Simulation summary

crystal	symmetry	system	functional	remark	result	measured
Au12 Bi2 Ca1 Pb3	Imm2	(010) surface	r²SCAN	-	surface formation energy 0.7 J/m2	-
tungsten trioxide	Pnma	-	r2SCAN+rVV10	-	ΔHf -2.3 eV/atom	WO3 (P21/c): formation enthalpy -201.4 kcal/mol, or -2.183 eV/atom
Ac1 O3 Sc1	R-3c	-	r²SCAN	-	volume 14 Å3/atom	-
Al1 F6 Li1 Tl2	Fm-3m	-	r2SCAN+rVV10	-	self-trapping energy EST of a hole 1.08 eV; hole polaron level above the VBM 2.53 eV; hole polaron migration barrier 0.44 eV	-
Bi1 Sn2 U1	P4/mmm	-	r²SCAN	-	site magnetic moment (max.) 2.62 μ_B; magnetic polarization J 0.00 T; magnitude of the spin polarization at the Fermi level 0.0 %; energy by which FM order is favored over the best competing order -130 meV per magnetic atom	-
Cu3Rh/Co/Rh(111) (ε = −2%)	-	-	RPBE	-	lowest second-layer exchange energy 0.17 eV; residual of OH from the linear scaling relationship (LSR) -0.18 eV	-
Ni2Pa3B2N3	I4/mmm	-	r²SCAN	the magnetic order is undecided	site magnetic moment (max.) 0.35 μ_B; magnetic polarization J 0.06 T; magnitude of the spin polarization at the Fermi level 29 %; energy by which FM order is favored over the best competing order 0.0 meV per magnetic atom	-
lithium cyanide	Pnma	-	r2SCAN+rVV10	-	ΔHf -0.3 eV/atom	formation enthalpy -121 kJ/mol
YOBr	R-3m	-	r²SCAN	-	ΔHf -3.2 eV/atom	-
As2 Ni3 Rh1	P4mm	-	r²SCAN	-	net spin moment 0.0 μB/atom	-
thallium ejected from its lattice site in InSb under an applied strain of −1%	-	-	PBEsol	-	E_f(FP) 2.15 eV	-
Ag1 Ga1 S4 Zn2	I-4	(102) surface	band alignment in G0W0 (on r2SCAN's bands)	-	G₀W₀ ionisation potential (IP) 7.05 eV; EA (G0W0) 4.29 eV	-
ZnMoO4·H2O	Fddd	-	DD-r2SCANH with spin-orbit coupling	-	bandgap difference (lowest direct − fundamental, DD-r2SCANH) 0.05 eV	-
Ac1 La2	P6/mmm	-	PBE	-	net spin moment 0.0 μB/atom	-
Si: silicon with 2 P added and 1 Si removed, structure 40f293	-	-	our DFT code (PBEsol)	-	energy relative to the initial configuration -0.40 eV	-
Al2 O12 Rh1 V3	C2/m	-	r²SCAN	-	volume 11 Å3/atom	-
AlB2-type thorium disilicide	-	-	PBE	-	net spin moment 0.0 μB/atom	-
F4 La1 O2 Ta1	P21/m	-	r2SCAN+rVV10	-	volume 14 Å3/atom	-
GaSb doped to 10^16.8 cm⁻³ with beryllium, grown at 550 °C in 10^−0.5 bar of hydrogen with the anion chemical potential a fraction 0.65 of the way from the anion-poor to the anion-rich limit, and subsequently annealed at 550 °C	-	-	VASP (PBEsol with hybrid band edges)	in holes, at the solubility limit	common logarithm of the doping limit per cubic centimetre 19.73	-
Ba6 Lu2 O18 W3	R-3m	-	r²SCAN	-	D_calc 7.91 g/cm^3; E_compound − E_competing phases -29 meV per atom; cohesive energy of the solid 6.45 eV/atom	-
lithium zinc vanadate	R3	-	r²SCAN	-	volume 13 Å3/atom	-
WSe2, doped with 10^17.1 cm⁻³ Nb, grown at 600 °C with anion share 0.3 and 10^−3.5 bar of hydrogen, annealed at 425 °C	-	-	VASP (PBEsol)	-	decimal logarithm of the hole number density per cubic centimetre 17.02; acceptor ionization energy 0.0789 eV; log₁₀ solid solubility (cm⁻³) 20.92; supersaturation (μ − μ_sat) -1.19 eV	-
Bi1 In1 P2 S6	P21	-	HSE06+D3	-	volume 23 Å3/atom	-
Cl2 Ga1 In1 O2	P2/c	-	r2SCAN+rVV10	-	effective hole mass mh* along the direction of largest mass 13.47 m₀; energy separation between the highest and second-highest valence bands at the VBM k-point 0.00 eV; smallest splitting between the lowest and next conduction bands near the conduction band minimum 1.97 eV; smallest energy separation to the next band among states near the valence band maximum 0.00 eV	-